First-principles data

monoclinic YSbO4 (P21/c) / DFT (r2SCAN) / mean Bader charge (Y) 2.29 e / mean Bader charge (Sb) 3.10 e / mean Bader charge (O) -1.35 e